Calculated properties

Q: What does r²SCAN give for an O atom (bonded to 2 In, 1 Ga and 1 Zn; 3.55 Å from the defect) at an O vacancy holding one H (charge -1; as H on metal; the missing O was bonded to 3 In and 1 Ga; nearest metals In at 2.1 Å, In at 2.3 Å, Ga at 2.4 Å, In at 2.6 Å and Ga at 3.7 Å) in amorphous InGaZnO₄ (remark: not checked against measurements; a learned potential made the glass; metals trap two of the electrons, and in HSE06 such forms are almost never as stable as charge +1; without the cell's charged background, about 0.2 eV higher per unit of positive charge; with the core hole its sign may differ)?
A: The initial-state O 1s core-level shift (CLS) from the mean O binding energy in the defect-free film is 0.04 eV and the initial-state O 1s core-level binding energy shift relative to the same atom in the defect-free structure is 0.09 eV.